DFT results

## monoclinic ZrO2 (P21/c), C on O's site next to Sc on Zr's site, charge +1, spin 1, on the O site with 3 Zr at a mean 2.09 Å, about C1 symmetry, nucleus: Sc with 6 O at 2.03 to 2.22 Å and 1 C at 2.37 Å, part of the defect, 2.37 Å from the atom with the most spin
PBEsol on HSE06 geometries results
remark: not checked against measurements; the sign means little, as η is near 1
quadrupole coupling eQVzz/h of ⁴⁵Sc: 14.5 MHz

## polar orthorhombic hafnium oxide (Pca2_1, no. 29), (Sc_Hf–H_i) defect complex, charge -1, spin 1/2, about C1 symmetry, nucleus: Sc with 7 O at 2.11 to 2.31 Å and 1 H at 2.39 Å, part of the defect, 2.39 Å from the atom with the most spin
PBEsol on HSE06 geometries results
remark: not checked against measurements; this charge is never the stable one; the electron may be partly the host's own
quadrupole coupling eQVzz/h of ⁴⁵Sc: -10.1 MHz